DFT-PBEsol predicts that NaLiPdZnO4 (P2/m) has a bulk modulus B_0 of 109 GPa.

MACE-MPA-0 (machine-learned potential) predicts that tetragonal intermetallic RuCo₂Ni₂Al₅ (P4mm, No. 99) has a bulk modulus B_0 of 178 GPa.